DFT results

## a-InGaZnO (In:Ga:Zn = 1:3:2), Ga atom (neighbours O at 1.81, 1.87, 1.88 and 1.88 Å; nearest metal Zn at 2.89 Å; 3.08 Å from the defect) at interstitial H (charge 0; as H on metal; nearest metals Zn at 1.9 Å, In at 2.2 Å, Ga at 2.2 Å, Ga at 3.1 Å and Ga at 3.3 Å)
HSE06 on r2SCAN geometries results
remark: a learned potential made the glass; the structure isn't a minimum in HSE06; this method's Ga and In couplings were 30 to 70% too small in two measured radicals; the isotropic part lacks core polarization; this form is never the stable one in HSE06
⁶⁹Ga isotropic HFC constant: -20.5 MHz
principal value of A(⁶⁹Ga) with the smallest magnitude: -19.7 MHz
⁶⁹Ga hyperfine principal value (intermediate in magnitude): -20.4 MHz
principal value of A(⁶⁹Ga) with the largest magnitude: -21.5 MHz

## amorphous Ga-Zn-O with Ga:Zn = 1:1, Ga atom (neighbours O at 1.85, 1.86, 1.87 and 1.88 Å; nearest metal Zn at 3.00 Å; 4.25 Å from the defect) at an O vacancy (charge +1; the missing O was bonded to 2 Ga and 2 Zn; nearest metals Ga at 1.7 Å, Zn at 2.0 Å, Ga at 2.5 Å, Zn at 2.7 Å and Zn at 2.9 Å)
r2SCAN results
remark: not checked against measurements; a learned potential made the glass; this method's Ga and In couplings were 30 to 70% too small in two measured radicals; the isotropic part lacks core polarization; this form is never the stable one in HSE06
⁶⁹Ga isotropic HFC constant: 122 MHz
principal value of A(⁶⁹Ga) with the smallest magnitude: 118 MHz
⁶⁹Ga hyperfine principal value (intermediate in magnitude): 118 MHz
principal value of A(⁶⁹Ga) with the largest magnitude: 131 MHz

## amorphous In-Ga-O with In:Ga = 1:5, Ga atom (neighbours O at 1.84, 1.88, 1.92 and 1.92 Å; nearest metal Ga at 2.99 Å; 1.81 Å from the defect) at an O vacancy (charge +1; the missing O was bonded to 3 Ga; nearest metals Ga at 1.8 Å, Ga at 1.8 Å, Ga at 2.1 Å, Ga at 3.6 Å and Ga at 3.7 Å)
LAK on r2SCAN geometries results
remark: not checked against measurements; a learned potential made the glass; the isotropic part lacks core polarization; this form is never the stable one in HSE06
⁶⁹Ga isotropic HFC constant: 122 MHz
principal value of A(⁶⁹Ga) with the smallest magnitude: 113 MHz
⁶⁹Ga hyperfine principal value (intermediate in magnitude): 114 MHz
principal value of A(⁶⁹Ga) with the largest magnitude: 140 MHz

## amorphous InGaZnO4 of low density (5.24 g/cm³), Ga atom (neighbours O at 1.84, 1.85, 1.89 and 2.03 Å; nearest metal In at 3.02 Å; 1.76 Å from the defect) at an O vacancy (charge +1; the missing O was bonded to 2 Ga and 1 Zn; nearest metals Ga at 1.8 Å, Ga at 1.8 Å, Zn at 2.2 Å, Ga at 3.2 Å and In at 3.4 Å)
HSE06 on r2SCAN geometries results
remark: not checked against measurements; a learned potential made the glass; this method's Ga and In couplings were 30 to 70% too small in two measured radicals; the isotropic part lacks core polarization; this form is never the stable one in HSE06
⁶⁹Ga isotropic HFC constant: 526 MHz
principal value of A(⁶⁹Ga) with the smallest magnitude: 497 MHz
⁶⁹Ga hyperfine principal value (intermediate in magnitude): 499 MHz
principal value of A(⁶⁹Ga) with the largest magnitude: 583 MHz